First-principles data

β-Si$_3$N$_4$(0001) surface with 6.0 NH$_2$/nm² and 6.0 NH/nm², reaction N-H* + WCl5 → N-WCl4* + HCl (first ligand exchange), surface cell area 1.50 nm² | transition-state theory on r2SCAN+rVV10 (remark: this method missed its lab check on barriers; a lower path may exist) | log10 of the rate constant of crossing the barrier in s⁻¹ (from an intermediate, 100 °C) 5.6 | log10 of the rate constant of crossing the barrier in s⁻¹ (from an intermediate, 200 °C) 7.0 | log10 of the rate constant of crossing the barrier in s⁻¹ (from an intermediate, 300 °C) 8.0 | log10 of the rate constant of crossing the barrier in s⁻¹ (from an intermediate, 400 °C) 8.6
H-precovered Si$_{0.5}$Ge$_{0.5}$(001)-(2×1), reaction site excepted, under −2.0% epitaxial strain to match Si, reaction Ge2H6(g) → GeH3* + GeH3* (dissociative adsorption) at the two atoms of one dimer (bare Ge and bare Ge), surface cell area 2.36 nm² | transition-state theory on r2SCAN+rVV10 (remark: this method missed its lab check on barriers; one random arrangement of the alloy) | log10 of the rate constant of crossing the barrier in s⁻¹ (from the adsorbed state, 800 °C) 8.0 | log10 of the rate constant of crossing the barrier in s⁻¹ (from the adsorbed state, 1000 °C) 8.6
slab of Si(110) whose top-layer atoms are each capped with one H, etch step (*Si)SiF3 + HF(g) + NH3(g) → *SiH + NH3(g) + SiF4(g) (HF breaking the last Si-Si back bond, with NH3 as the proton's relay; once the site has reacted with 2 HF), 1.25 nm² supercell | transition-state theory on HSE06-D3(BJ)//r2SCAN+rVV10 (remark: r2SCAN+rVV10 missed its lab check on barriers) | log10 of the rate constant of crossing the barrier in s⁻¹ (from an intermediate, 25 °C) 7.6 | log10 of the rate constant of crossing the barrier in s⁻¹ (from an intermediate, 250 °C) 10.3 | log10 of the rate constant of crossing the barrier in s⁻¹ (from an intermediate, 600 °C) 11.7
clean GaN(000-1)-2×2 with Ga adatoms, reaction AlCl3(g) → AlCl2* + Cl* (dissociative adsorption; AlCl2 goes to the N rest atom and Cl to the Ga adatom) at an adatom and the nearest rest atom (bare Ga and bare N), 1.05 nm² cell | transition-state theory on rev-vdW-DF2//r2SCAN+rVV10 (remark: r2SCAN+rVV10 missed its lab check on barriers) | log10 of the rate constant of crossing the barrier in s⁻¹ (from the adsorbed state, 700 °C) 10.2 | log10 of the rate constant of crossing the barrier in s⁻¹ (from the adsorbed state, 900 °C) 10.8 | log10 of the rate constant of crossing the barrier in s⁻¹ (from the adsorbed state, 1100 °C) 11.1